isolated slab of 3 cation layers cut parallel to the (010) plane of β-Ga2O3 (space group C2/m), pristine surface, indexed using lattice parameters 12.2, 3.0 and 5.8 Å; r²SCAN+rVV10 (remark: not checked against measurements; the film left that phase as it relaxed, and what it became depends on the search); excess stress per surface in the direction of the 5.81 Å cell edge (positive values tensile) 1.24 N/m; excess in-plane normal force per unit width per face perpendicular to the 5.81 Å cell edge (positive in tension) 2.77 N/m; excess shear stress abs(σ12) per slab surface (axis 1 along the 5.81 Å lattice vector) 0.69 N/m